DFT results

Within WC, orthorhombic manganese copper oxide MnCu3O4 (Fmmm) (remark: doubtful: it includes the strain energy of another functional's geometry) is found to have an energy of mixing from CuO and MnO in the P42/mmc structure of -69.48 meV/atom.